First-principles data

Q: What does r2SCAN+rVV10 give for BiScS3 in R3c?
A: The total (electronic + ionic) dielectric constant is 37.2.

Q: What does r2SCANh give for SnGe3O8 in Immm?
A: The total (electronic + ionic) dielectric constant is 14.0.

Task: estimate the DFT-r2SCAN result for CsCuO in Cmcm.
Answer: total (electronic + ionic) dielectric constant 9.7

Q: What does DFT-r2SCAN give for rutile-type ZrO2 in P4_2/mnm?
A: The total (electronic + ionic) dielectric constant is 34.3.
Measurements on ZrO2 (phase not stated) find a static permittivity of 25 (approximate value).